We ran PBEsol on HSE06 geometries on substitutional Y on the Hf site next to substitutional Y on the Hf site in HfO2 (hafnium dioxide) in Pca21, No. 29 (charge -1, spin 1/2, about C1 symmetry, nucleus: Y with 7 O at 2.19 to 2.33 Å, part of the defect, 3.86 Å from the atom with the most spin) (remark: this charge is never the stable one; the electron may be partly the host's own) and found that its net spin on the atom (in its Voronoi cell) is -0.001 electrons.

When the band of the Si-O stretch of O bonded to Hf and Si (mixed with the bend of OH bonded to Hf and Si; one mode per cell) at the reacting site after the step O-HfCl3* + Me2NNH2 → O-HfCl2(NHNMe2)* + HCl (earlier: HfCl4 binds at O-H and loses Cl as HCl) on (101) surface of α-cristobalite SiO2 with 4.9 Q³ silanols/nm² (lateral cell size 1.6 nm²) is calculated with rev-vdW-DF2 (remark: such values missed their lab check in r2SCAN+rVV10; the product may have lower forms), the harmonic wavenumber is 1024 cm-1.

We ran ωB97M-V//r2SCAN+rVV10 on the reaction Mg(acnac)* + F* + Hacnac(g) → Mg(acnac)2* + HF(g) (acnac = 4-iminopent-2-en-2-olate) at a top Mg atom (originally bonded to 5 F) on MgF2(110) (lateral cell area of 1.58 nm²) (remark: not checked against measurements; a state may be metastable) and found that its reaction energy of the ligand's uptake is 1.05 eV.

We ran optB88-vdW//rev-vdW-DF2 on Si2Cl6* → 2 SiCl3* on Si-terminated NbSi2(10-12) with 3.3 N(CH3)2/nm² preadsorbed (simulation cell of 1.53 nm² in the surface plane) (remark: the same calculation in rev-vdW-DF2 missed its lab check on clean surfaces' barriers; an adsorbed state may be short-lived; the surface itself rearranges; the layer rearranges into a higher form than its reference, and a lower one may exist; the search may have missed a lower arrangement of the layer; a lower path, on which other bonds change too, may exist; only an estimate, as no saddle converged) and found that its activation barrier from the adsorbed reactant is 1.97 eV.

When CH3CHOH adsorbed on Ru(0001) with a precoverage of 2.0 CH2CHCHCH2 nm⁻² (simulation cell of 1.02 nm² in the surface plane) is calculated with r2SCAN+rVV10//rev-vdW-DF2 (remark: the same calculation in rev-vdW-DF2 missed its lab check on clean surfaces), the formation energy (against CH4(g), H2O(g) and H2(g)) is 1.46 eV and the change in adsorption energy from the clean surface (positive if weaker) is 0.22 eV.

We ran ωB97M-V/SMD//B3LYP-D4 with no outer waters on the aqueous species WO2(C2H2O3)(OH)2²⁻ (distorted octahedral, singlet, ligand bound by 1 alcohol O and 1 carboxyl O; ligand, in any protonation state: glycolate) and found that its Wiberg bond order from W to the ligand's alcohol O is 0.57, its Wiberg bond order from W to the ligand's carboxyl O is 0.25, its Wiberg bond order from W to oxo is 1.54 and its Wiberg bond order from W to hydroxide is 0.65.

When an ordered monolayer of the amine C8H19N (R-NH2 → RNH2*, R = octyl) on bare Ni(111) is calculated with rev-vdW-DF2 (remark: not checked against measurements; a small difference, which magnifies errors), the reaction energy per added molecule (on going from 3.85 to 4.81 per nm², negative if favourable) is -1.3 eV.

We ran transition-state theory on r2SCAN+rVV10 on the reaction OH* + N2H4 → NHNH2* + H2O (surface group's replacement) on hexagonal wurtzite ZnO(0001) surface hydroxylated with 5.6 bridge-bonded OH per nm² (1.08 nm² slab cell) (remark: not checked against measurements; a more strongly bound state lies off this path; the polar slab has an unscreened field; the product isn't quite the equation's; the products lie above the transition state) and found that its log10 of the rate constant of crossing the barrier in s⁻¹ (from the adsorbed state, 100 °C) is 11.0, its log10 of the rate constant of crossing the barrier in s⁻¹ (from the adsorbed state, 200 °C) is 11.3, its log10 of the rate constant of crossing the barrier in s⁻¹ (from the adsorbed state, 300 °C) is 11.5 and its log10 of the rate constant of crossing the barrier in s⁻¹ (from the adsorbed state, 400 °C) is 11.6.